According to DFT (PBEsol), NiCu [P$\bar{3}$m1] has a Drude plasma energy (along c) of 4.776 eV, a resistivity times mean free path, ρλ (mean over directions) of 6.494 10⁻¹⁶ Ω m², a resistivity times mean free path, ρλ (in the basal plane) of 5.559 10⁻¹⁶ Ω m² and a resistivity times mean free path, ρλ (along c) of 9.789 10⁻¹⁶ Ω m². At the DFT (PBE) level, MnFeCo [I4mm] (remark: doubtful) shows a Drude plasma energy (along c) of 4.410 eV, a resistivity times mean free path, ρλ (mean over directions) of 5.176 10⁻¹⁶ Ω m², a resistivity times mean free path, ρλ (in the basal plane) of 4.432 10⁻¹⁶ Ω m² and a resistivity times mean free path, ρλ (along c) of 7.789 10⁻¹⁶ Ω m². According to DFT (PBEsol), RhPtCu$_2$ [P4/mmm] (on the lattice of RhPtAl2) has a Drude plasma energy (along c) of 5.854 eV, a resistivity times mean free path, ρλ (mean over directions) of 7.060 10⁻¹⁶ Ω m², a resistivity times mean free path, ρλ (in the basal plane) of 7.393 10⁻¹⁶ Ω m² and a resistivity times mean free path, ρλ (along c) of 6.476 10⁻¹⁶ Ω m². According to DFT (PBE), Fe2CoNi [P3m1] has a Drude plasma energy (along c) of 4.882 eV, a resistivity times mean free path, ρλ (mean over directions) of 8.302 10⁻¹⁶ Ω m², a resistivity times mean free path, ρλ (in the basal plane) of 7.653 10⁻¹⁶ Ω m² and a resistivity times mean free path, ρλ (along c) of 9.996 10⁻¹⁶ Ω m².